Calculated properties

We ran PET-OMAD-S (machine-learned potential) on As₂Ga₄PSb (No. 38) and found that its Debye temperature Θ_D from the average sound velocity is 304.9 K.
We ran r²SCAN on AlGaSe₃ (No. 161) and found that its Debye temperature Θ_D from the average sound velocity is 305.1 K.